First-principles data

The (11-20) surface plane of Al2AsSb (#156) (8.3-Å-thick slab) was studied in HSE12, where its calculated lowest direct band-gap energy E_dir equals 2.106 eV.
Within HSEsol, LuAgTe2 (#113) is found to have a calculated lowest direct band-gap energy E_dir of 1.419 eV.